{"compound": "Ba3MgMn6Cu2As6Te2", "space_group": "P3m1", "method": "HSE06", "computed min. direct gap [eV]": 1.40, "computed band gap with SOC [eV]": 0.54}
{"compound": "Pb2MgIrO6", "space_group": "C2/m", "method": "HSE06", "computed min. direct gap [eV]": 1.16}
{"compound": "Rb2SrBeH6", "space_group": "P21/m", "method": "r2SCAN", "computed min. direct gap [eV]": 3.96}
{"compound": "Tc2OBr2Cl4", "space_group": "C2/m", "method": "HSE06", "computed min. direct gap [eV]": 1.67}